At the transition-state theory on r2SCAN+rVV10 (no better than guessing on published processes) level, the initial uptake of bis(cyclopentadienyl)ruthenium after the inhibitor acetylacetone (enol) (100 Pa; a layer with a one-molecule gap in each cell wherever it stays) on bare TiN(100) surface relative to an amorphous Si₃N₄ surface with NH₂ and NH densities of 4.3 and 4.3 nm⁻² (10 Pa precursor partial pressure) (remark: this method missed its lab check on sticking probabilities; first steps on ideal surfaces, not a film's selectivity; one patch of a glass that a learned potential made; the limits are for a further step that takes 1 s or no time; the slab has a lower form; this approach missed its lab check on selectivity; uptake on TiN(100) may be too low) shows a lower limit of log10 of the uptake rate on TiN(100) over that on Si3N4 (150 °C) of -5.3, a lower limit of log10 of the uptake rate on TiN(100) over that on Si3N4 (250 °C) of -6.5, a lower limit of log10 of the uptake rate on TiN(100) over that on Si3N4 (350 °C) of -7.3, a upper limit of log10 of the uptake rate on TiN(100) over that on Si3N4 (150 °C) of 1.7, a upper limit of log10 of the uptake rate on TiN(100) over that on Si3N4 (250 °C) of 1.6 and a upper limit of log10 of the uptake rate on TiN(100) over that on Si3N4 (350 °C) of 1.5.